Computed values

Hf3S4SeTe (Cm), sheet, 2 layers | HSE06+D3 | energy of cleavage 0.24 J/m²
HfZrSn2S8 (C2/m), neutral Zr-on-Sn antisite, 24-atom cell, from the pure elements | PET-OMAD-S (machine-learned potential) | E<sub>form</sub> -3.56 eV
Y<sub>5</sub>IrZn<sub>4</sub> (P4/mmm, No. 123), neutral antisite Ir on the Zn sublattice (14-fold site), 40-atom cell | r2SCAN+SOC | electronic DOS in a window of about ±0.4 eV centered on the Fermi energy 0.641 states/eV per atom
chalcopyrite copper gallium selenide (I-42d, No. 122), Hf incorporated on the Ga sublattice, 25% Hf | HSE06 (remark: doubtful: the moment doesn't fit the electron count, so bands are partly filled on this k-mesh) | calculated max. energy gap near E<sub>F</sub> 1.224 eV | calculated E<sub>gap</sub> (HOMO-LUMO) 0.000 eV | total spin moment m<sub>s</sub> of the cell 0.749 μB | highest spin moment of any atom 0.387 μB [expt.: undoped CuGaSe2 (I-42d): band gap 1.68 eV (bulk)]
SrRuGe3 (P63/mmc) | r2SCAN | ΔE<sub>f</sub> -0.43 eV per atom
Ra<sub>2</sub>MnF<sub>6</sub> (P-3m1, No. 164), neutral vacancy on the Ra sublattice, 27-atom cell | PBEsol | total spin moment m<sub>s</sub> of the cell 13 μB
Ti<sub>2</sub>FeIn (P4/mmm, No. 123) | PBEsol | ΔE<sub>f</sub> -0.29 eV per atom
Ti3AlC (Pm-3m), Mg substituting for Al, 1 in 8 | HSE06 (remark: doubtful: it includes the strain energy of another functional's geometry) | ΔE<sub>sub</sub> 1.21 eV
(110)-oriented Au<sub>5</sub>Zn<sub>4</sub>Al surface (P4/mmm, No. 123), 8.9 Å film | WC | electronic DOS in a window of about ±0.2 eV centered on the Fermi energy 0.263 states/eV per atom
C15 ZrMo2 (Fd-3m), W substituting for Mo, 25% W | LAK | electronic DOS in a window of about ±0.4 eV centered on the Fermi energy 0.513 states/eV per atom
CaMnF6 (C2/m), (010) surface, 5.7 Å film | HSE06 | nearest-neighbor distance averaged over all atoms 1.839 Å | geometric slab thickness excluding atomic radii 5.760 Å | minimum atomic pair distance r<sub>min</sub> 1.717 Å
FeCo<sub>6</sub>P<sub>4</sub> (P-6m2, No. 187), neutral vacancy on the Co sublattice (4-fold site), 33-atom cell | PBEsol (remark: not the ground state) | electronic DOS in a window of about ±0.4 eV centered on the Fermi energy 0.787 states/eV per atom | near-E<sub>F</sub> spin polarization -32.24 % | total spin moment m<sub>s</sub> of the cell 6.297 μB | highest spin moment of any atom 2.702 μB